DFT results

formula & space group & theory & theoretical VBM–CBM gap [eV] \\
\hline
tetragonal MgCuAgSiTe$_4$ & I-4, no. 82 & hybrid DFT (HSE06) & 1.51 \\
rhombohedral AlGeTe$_3$ & R-3, no. 148 & hybrid DFT (HSE06) & 1.70 \\